{"compound": "monoclinic Cr4MoWS4Se8", "space_group": "Cm", "method": "rVV10", "remark": "doubtful", "net spin moment [μB/atom]": 0.00}
{"compound": "cubic LaCrF6", "space_group": "Fm-3m", "method": "r²SCAN+SOC", "net spin moment [μB/atom]": 0.38}
{"compound": "FeRh2Al3", "space_group": "P4/mmm", "system": "(110) surface, 6.2 Å film", "method": "PBEsol", "net spin moment [μB/atom]": 0.32}
{"compound": "tetragonal HfZr3VN5 (1 1 0) surface", "space_group": "I4mm", "system": "6.7 Å film", "method": "PBEsol", "remark": "not the ground state", "net spin moment [μB/atom]": 0.07}
{"compound": "L12 TmAl3 (1 1 1) surface", "system": "7.2 Å film", "method": "PBEsol", "net spin moment [μB/atom]": 0.35}
{"compound": "tetragonal FePt2 (0 0 1) surface", "space_group": "I4/mmm", "system": "11.3 Å film", "method": "r2SCAN", "net spin moment [μB/atom]": 1.33}
{"compound": "cubic VMn2Ga (1 1 0) surface", "space_group": "Fm-3m", "system": "4.1 Å film", "method": "LDA+SOC", "remark": "doubtful", "net spin moment [μB/atom]": 1.02}
{"compound": "orthorhombic YCo2In (0 0 1) surface", "space_group": "Pmma", "system": "14.1 Å film", "method": "PBEsol", "net spin moment [μB/atom]": 0.52}
{"compound": "Pt2NiZn", "space_group": "I4/mmm", "system": "(100) surface, 3.9 Å film", "method": "TM", "net spin moment [μB/atom]": 0.28}
{"compound": "hexagonal CsNiBr3", "space_group": "P63/mmc", "method": "HSE06", "net spin moment [μB/atom]": 0.40}
{"compound": "tetragonal Ti3IrCo2", "space_group": "P4/mmm", "method": "HSE12", "net spin moment [μB/atom]": 0.42}
{"compound": "tetragonal Mg2MnCoNi4N2", "space_group": "I4/mmm", "method": "r2SCAN", "remark": "not the ground state", "net spin moment [μB/atom]": 0.54}
{"compound": "MnFe2PdNi2", "system": "thin (110)-oriented layer, about 7 Å thick, with Co for the outermost Mn", "method": "PBEsol", "net spin moment [μB/atom]": 1.67}
{"compound": "monoclinic Co5Ga", "space_group": "C2/m", "method": "v2-sregTM", "net spin moment [μB/atom]": 1.31}
{"compound": "tetragonal Ba2UMnS2O4", "space_group": "I4/mmm", "method": "SOGGA", "net spin moment [μB/atom]": 0.50}
{"compound": "Mo2Zn", "system": "thin (10-10)-oriented layer, about 12 Å thick ({211} on the underlying cubic axes), with Nb for the outermost Mo", "method": "PBEsol", "net spin moment [μB/atom]": 0.01}